First-principles data

Crystal  Space group  Functional  Result
monoclinic VSc₂C₂  #15  r²SCAN  elastic constant (C46) 11.1 GPa
tetragonal PdIrYSi₂  #119  HSE06  theoretical band gap 0.0 eV
PrCu4Al8  I4/mmm  r²SCAN  nearest neighbours (Cu–Al) 2.56 Å; nearest neighbours (Al–Al) 2.65 Å; nearest neighbours (Pr–Al) 3.08 Å
tetragonal Rh₅Mg₄Y  #123  r²SCAN  width of hyperbolic range 0.00 eV; mean interband ε2 from 800 to 2500 nm 26